Calculated properties

* C4MoSi3 in P3m1, #156, Sb_Si center (site 3 of 3), substituted fraction x = 1/12: DFT (LDA) (remark: doubtful: it includes the strain energy of another functional's geometry) substitution energy E_sub 3.34 eV
* Mn-Fe-Ni compound MnFe2Ni3 in Pmmm, #47, (1 1 0) surface plane, film 6.1 angstroms in thickness: DFT-PBEsol mean nearest-neighbour (NN) spacing 2.431 Å, film thickness t from the outermost nuclear positions 4.445 Å, shortest interatomic distance d_min 2.394 Å
* barium platinum phosphide (BaPtP) in P2_13, #198, Se_P center, substituted fraction x = 1/16: PBE+rVV10L (remark: doubtful: it includes the strain energy of another functional's geometry) substitution energy E_sub 0.12 eV
* ordered AlP0.75As0.25(0 1 0) surface in Cm, #8, film 9.8 angstroms in thickness: HSE06@PBE theoretical minimum direct band gap 1.936 eV
* wurtzite Si0.5Ge0.5, neutral V_Ge center, 36-atom supercell, Ge-rich conditions: PET-MAD-S 1.6 (machine-learned potential) E_f 3.85 eV
* ThSiO4 in I41/amd, (110) surface, 12.6 Å film: r2SCAN+SOC theoretical minimum direct band gap 4.763 eV
* Si2CGe in P3m1, Ga substituting for Si (next to 1 Ge and 3 Si), 12.5% Ga: DFT-PBE mean density of states in a window of roughly ±0.4 eV centred on EF 0.170 states/eV per atom
* chalcopyrite cadmium silicon diarsenide, In_Cd center, substituted fraction x = 1/8: DFT-r2SCAN substitution energy E_sub 0.83 eV
* ordered Cd0.25Zn0.75S in P3m1, #156, neutral V_Cd center, 32-atom simulation cell, with respect to the elemental phases: DFT-PBEsol E_f 3.37 eV
* 4H-Ag in P63/mmc, (0001) surface, 7.0 Å film: DFT-r2SCAN specific surface energy 0.94 J m⁻²; vs observed: Ag (Fm-3m): mean surface energy 1.14 J/m² (crystal-vapor)
* ordered PdSe0.25S1.75 in R3, #146: PET-OMAD-S (machine-learned potential) mean atomic volume 17.1 Å3/atom
* InGaPAs in Cm, (010) surface, 4.1 Å film: PET-OMat-S (machine-learned potential) specific surface energy 0.44 J m⁻²